## CdCr2Se4 [I41/amd], Pb at the Cr position (PbCr), 1 in 8
r²SCAN results
substitution energy: 1.68 eV

## Sn4Si4C5Ge3 [Pm], N at the C position (NC) (next to 2 Si and 2 Sn), 1 in 10
PET-MAD-S 1.6 (machine-learned potential) results
substitution energy: -0.48 eV

## Ge2SiN4 [P21/m], O at the N position (ON) (site 3 of 4), 1 in 16
PBEsol+D3(BJ) results
remark: doubtful: it includes the strain energy of another functional's geometry
substitution energy: 0.17 eV

## Zr3N4 [I41/amd], Si at the N position (SiN), 1 in 16
GGA-PBE results
remark: doubtful
substitution energy: 4.29 eV

## GeCSi6 [R3], Ga at the Ge position (GaGe), 1 in 4
GGA-PBE results
substitution energy: -0.01 eV

## Na2Nb4O11 [C2/m], Cu substituting for Na, 1 in 4
r²SCAN results
substitution energy: 3.40 eV

## Si3C [P3m1], P at the C position (PC), 1 in 9
LDA results
remark: doubtful: it includes the strain energy of another functional's geometry
substitution energy: -0.68 eV

## α′-Ag3In [Pm-3m], Sn at the In position (SnIn), 1 in 8
GGA-PBEsol results
substitution energy: 0.17 eV

## Sn2S3Se [Imm2], P substituting for S (site 3 of 3), 1 in 12
GGA-PBE results
substitution energy: 1.96 eV

## WMoAl10 [P312], In at the Al position (InAl) (site 3 of 5), 1 in 30
GGA-PBE results
substitution energy: 1.28 eV

## Mg6CdZnO8 [P4/mmm], N substituting for O (next to 6 Mg), 1 in 16
PBE+D3(BJ) results
remark: doubtful: it includes the strain energy of another functional's geometry
substitution energy: 5.19 eV

## La2Si3O9 [P63/m], Al at the Si position (AlSi), 1 in 6
MACE-MPA-0 (machine-learned potential) results
substitution energy: 1.45 eV

## In2AlSb3 [P3m1], Pb at the Al position (PbAl), 1 in 4
r²SCAN results
remark: doubtful: it includes the strain energy of another functional's geometry
substitution energy: 0.87 eV

## β-SnTe, Cu at the Sn position (CuSn), 1 in 16
GGA-PBEsol results
remark: doubtful
substitution energy: 0.87 eV

## HfSnGe2O8 [I-4], Sb at the Ge position (SbGe) (site 1 of 2), 1 in 8
MACE-MPA-0 (machine-learned potential) results
substitution energy: 0.42 eV

## InSb3Te6 [R3m], As at the Te position (AsTe) (site 2 of 6), 1 in 24
LDA results
remark: doubtful: it includes the strain energy of another functional's geometry
substitution energy: 0.49 eV

## FeCoPtNi [Pmmm], Ag at the Co position (AgCo), 1 in 8
MACE-MPA-0 (machine-learned potential) results
substitution energy: 0.89 eV

## β-HGaO2 [Pmn21], Sn at the Ga position (SnGa), 1 in 8
SevenNet-l3i5 (machine-learned potential) results
substitution energy: 1.89 eV

## Hf2Zr3NbN6 [P2/m], O at the N position (ON) (next to 1 Hf, 1 Nb and 4 Zr), 1 in 12
GGA-PBEsol results
substitution energy: -1.31 eV

## Ge2TeSe [R3m], I at the Te position (ITe) (site 2 of 2), 1 in 8
PET-OMat-S (machine-learned potential) results
substitution energy: 0.26 eV

## NiO [R-3m], Cu at the Ni position (CuNi), 1 in 14
GGA-PBE results
substitution energy: 0.53 eV

## WMo3Te8 [Pm], Se at the Te position (SeTe) (site 1 of 8), 1 in 16
rev-vdW-DF2 results
substitution energy: -0.61 eV

## half-Heusler LiZnN, Hg at the Li position (HgLi), 1 in 16
SevenNet-l3i5 (machine-learned potential) results
substitution energy: 4.50 eV

## Zr3Si5C8 [P-4], P at the Si position (PSi) (site 4 of 4), 1 in 10
GGA-PBEsol results
remark: doubtful: it includes the strain energy of another functional's geometry
substitution energy: 1.24 eV